DFT results

When the band of the rock of CH2 bonded to C and Si (mixed with the rock of CH3 bonded to C; rock of CH2 bonded to two C; one mode per cell) at the reacting site after the step O-H* + Si(nPr)Cl3 → O-Si(nPr)Cl2* + HCl on α-cristobalite SiO₂(101) surface with 4.9 single silanol groups per nm² (1.6 nm² cell) is calculated with DFT (PBEsol) (remark: not checked against measurements; the product may have lower forms; rough, from few k-points), the infrared intensity (per cell, summed over both in-plane directions) is 19 km/mol. We ran DFT (PBEsol) on the band of the antisymmetric deformation of CH3 bonded to Si (6 modes per cell) at the reacting site after the step SiMe3Cl → SiMe3* + Cl* on bare Si(100), with buckled dimers (p(2×2)) (1.2 nm² cell) (remark: not checked against measurements; the product may have lower forms) and found that its infrared intensity (per cell, field normal to the surface) is 4.5 km/mol. We ran DFT (PBEsol) on the band of the Ga-O stretch of OH bonded to Ga (one mode per cell) at the reacting site before the step O-SiH2(NEt2)* + H2O → O-SiH2(OH)* + HNEt2 (earlier: SiH2(NEt2)2 binds at O-H and loses NEt2 as HNEt2) on amorphous InGaZnO₄ with a surface OH density of 6.9 nm⁻² (1.2 nm² cell) (remark: not checked against measurements; one small patch, and a learned potential made the glass; rough, from few k-points) and found that its infrared intensity (per cell, summed over both in-plane directions) is 180 km/mol.